Computed values

At the DFT (r2SCAN) level, F substituting for O (site 1 of 3) in LiBa5Nb4O15 [R-3m] (1 in 15) shows a substitution energy of 0.43 eV.

At the HISS level, a P_O center (site 2 of 2) in orthorhombic SZO [#62] (4.17% P doping) shows a calculated highest occupied to lowest unoccupied eigenvalue gap of 2.202 eV, a net spin magnetization integrated over the cell of 1 Bohr magnetons and a maximum spin magnetic moment on a single atom of 0.507 Bohr magnetons.

At the DFT (r2SCAN) level, the Sc5S2(001) surface [#15] (15.5 Å thin film) shows a mean NN distance of 2.586 Å, a film thickness (nucleus to nucleus) of 14.38 Å and a closest atom–atom distance of 2.538 Å.

According to DFT (r2SCAN), the La3Ru2Cu4(010) surface [#12] (4.2 Å thin film) has a work function of 3.21 eV.

According to DFT (r2SCAN), an In_Ge center in perovskite zinc metagermanate [#62] (1 in every 8 substituted) has a calculated widest DOS gap near the Fermi level EF of 2.547 eV and a calculated highest occupied to lowest unoccupied eigenvalue gap of 0.000 eV.

At the hybrid DFT (HSE06) level, a P_O center (1-fold site) in silver(I) arsenate [#161] (1 in every 16 substituted) (remark: doubtful: it includes the strain energy of another functional's geometry) shows a substitution energy of 2.77 eV.

At the DFT (r2SCAN) level, Cu substituting for Mn in Ca2MnSe3 [Cmcm] (1 in 6) shows a substitution energy of 1.49 eV.

According to DFT (r2SCAN), Ti5In [#65] has a calculated band gap of 0.00 eV.

At the DFT (r2SCAN) level, Cd2Hg2SeTe3 [#115] shows a lattice parameter a of 4.579 Å and a cell parameter along the c axis of 12.85 Å.

At the DFT (PBEsol) level, the (100) surface of Sc5Al3 [I4/mmm] (10.9 Å film) shows a work function of 3.51 eV.

According to hybrid DFT (HSE06), a (11-20) film of CuIrS2 (about 14 Å thick (on the ordered crystal's own axes), with Ru for the outermost Ir) has a calculated band gap of 0.00 eV.

According to MS1, Ti2CoIrAs2 [P-4m2] has an excess enthalpy over a mechanical mixture of F-43m TiIrAs and F-43m TiCoAs of 23.74 meV per atom.